A Mg monovacancy in magnesium cadmium zinc oxide (MgCd<sub>2</sub>ZnO<sub>4</sub>) [Imma] (growth conditions giving the lowest defect formation energy) was studied in r²SCAN with HSE06 band edges, where its formation energy with Fermi level in mid gap equals 2.83 eV.
Within r²SCAN+rVV10, NaInGe2Cl8 [P-1] is found to have a layer electron affinity of 3.25 eV, a layer thickness between outermost nuclei of 5.68 Å, a layer spacing in the crystal of 6.80 Å and a shortest contact between layers of 3.11 Å.
Within DFT-r2SCAN, a neutral Fe monovacancy in yttrium iron carbide (Y<sub>2</sub>Fe<sub>17</sub>C<sub>3</sub>) [R-3m] (under iron-rich conditions, 9d position at fractional coordinates 0.5, 0, 0.5) is found to have a defect formation energy of 2.1 eV.
A dilute Co solute in Zr<sub>4</sub>BN<sub>3</sub> [Pm-3m] was studied in DFT-r2SCAN (remark: it replaces B; with a chemical potential of -1.42 eV for the replaced atom), where its heat of solution from its element equals 1.59 eV.